Simulation summary

## indium gallium aluminum antimonide (InGa2Al3Sb6) (P3m1, #156), at 2 GPa
PBEsol results
lowest optical phonon frequency at Γ (imaginary shown as negative): 25.42 cm-1